Computed values

formula  case  theory  BE(Cu 2p3/2) relative to the Fermi edge with single-line experimental calibration [eV]  Cu 2p3/2 relative binding energy (substrate line set to zero) [eV]  initial-state term of ΔE_B(Cu 2p3/2) relative to the substrate line [eV]  final-state (screening) contribution to the Cu 2p3/2 binding energy shift from the substrate line [eV]
clean Cu(111)  surface Cu atom (bonded to 9 Cu, and to O of the adsorbate; 0.1 Å above the adsorbate-free surface's top heavy atom) beside intact adsorbed acetic acid, θ = 1.14 nm⁻²  r2SCAN ΔSCF on r2SCAN+rVV10 geometries  932.45  -0.35  -0.30  -0.05